We ran rev-vdW-DF2 on an ordered monolayer of the alkyne C14H26 (R-C≡CH → RCC* + ½ H2, R = dodecyl) on Co(0001) (clean surface) (packing density 5.44 molecules/nm², 2 per supercell) (remark: this kind of calculation missed its lab check) and found that its monolayer thickness (top atom of the uncoated surface to top atom of the molecules, excluding H) is 15.8 Å.

When an ordered monolayer of the phosphonic acid C10H6F17O3P (R-PO(OH)2 → RPO3H* + H*, R = 1H,1H,2H,2H-perfluorodecyl, H* on a surface anion) on clean Cu2O(111) (packing density 3.23 molecules/nm², 1 per supercell) is calculated with rev-vdW-DF2 (remark: this kind of calculation missed its lab check; a non-stoichiometric surface may be more stable; includes a rearrangement of the surface), the monolayer thickness (top atom of the uncoated surface to top atom of the molecules, excluding H) is 13.7 Å.

We ran rev-vdW-DF2 on an ordered monolayer of the phosphonic acid C10H6F17O3P (R-PO(OH)2 → RPO3H* + ½ H2, R = 1H,1H,2H,2H-perfluorodecyl) on Cu(100) (clean surface) (packing density 2.63 molecules/nm², 1 per supercell) (remark: this kind of calculation missed its lab check) and found that its monolayer thickness (top atom of the uncoated surface to top atom of the molecules, excluding H) is 12.3 Å.

We ran rev-vdW-DF2 on an ordered monolayer of the carboxylic acid C3H6O2 (R-COOH → RCOO* + H*, R = ethyl, H* on a surface anion) on clean monoclinic HfO2(-111) (packing density 2.29 molecules/nm², 1 per supercell) (remark: this kind of calculation missed its lab check) and found that its monolayer thickness (top atom of the uncoated surface to top atom of the molecules, excluding H) is 3.5 Å.

We ran rev-vdW-DF2 on an ordered monolayer of the amine C8H19N (R-NH2 → RNH2*, R = octyl) on W(110) (clean surface) (packing density 3.54 molecules/nm², 1 per supercell) (remark: this kind of calculation missed its lab check) and found that its monolayer thickness (top atom of the uncoated surface to top atom of the molecules, excluding H) is 8.4 Å.

We ran rev-vdW-DF2 on an ordered monolayer of the phosphonic acid C6H6F9O3P (R-PO(OH)2 → RPO3H* + ½ H2, R = 1H,1H,2H,2H-perfluorohexyl) on bare Mo(110) (3.58 molecules per nm², 1 per cell) (remark: this kind of calculation missed its lab check) and found that its monolayer thickness (top atom of the uncoated surface to top atom of the molecules, excluding H) is 10.6 Å.

When an ordered monolayer of the amine C12H27N (R-NH2 → RNH2*, R = dodecyl) on Al2O3(0001) (α phase, clean surface) (packing density 5.11 molecules/nm², 1 per supercell) is calculated with rev-vdW-DF2 (remark: this kind of calculation missed its lab check), the monolayer thickness (top atom of the uncoated surface to top atom of the molecules, excluding H) is 14.9 Å.

We ran rev-vdW-DF2 on an ordered monolayer of the sulfonic acid C12H26O3S (R-SO3H → RSO3* + H*, R = dodecyl, H* on a surface anion) on bare anatase TiO2(101) slab (packing density 2.58 molecules/nm², 1 per supercell) (remark: this kind of calculation missed its lab check) and found that its monolayer thickness (top atom of the uncoated surface to top atom of the molecules, excluding H) is 9.3 Å.

We ran rev-vdW-DF2 on an ordered monolayer of the phosphonic acid C6H7O3P (R-PO(OH)2 → RPO3H* + ½ H2, R = phenyl) on Ru(0001) (clean surface) (packing density 4.54 molecules/nm², 2 per supercell) (remark: this kind of calculation missed its lab check) and found that its monolayer thickness (top atom of the uncoated surface to top atom of the molecules, excluding H) is 7.3 Å.

When an ordered monolayer of the thiol C11H24OS (R-SH → RS* + H*, R = 11-hydroxyundecyl, H* on a surface anion) on clean monoclinic WO3(001) (packing density 1.84 molecules/nm², 1 per supercell) is calculated with rev-vdW-DF2 (remark: this kind of calculation missed its lab check; protons moved, so the layer isn't quite the equation's product), the monolayer thickness (top atom of the uncoated surface to top atom of the molecules, excluding H) is 5.6 Å.

We ran rev-vdW-DF2 on an ordered monolayer of the thiol C18H38S (R-SH → RS* + ½ H2, R = octadecyl) on Au(111) (clean surface) (packing density 3.92 molecules/nm², 2 per supercell) (remark: this kind of calculation missed its lab check; without the metal adatoms that real thiolates bind; without the herringbone reconstruction) and found that its monolayer thickness (top atom of the uncoated surface to top atom of the molecules, excluding H) is 17.5 Å.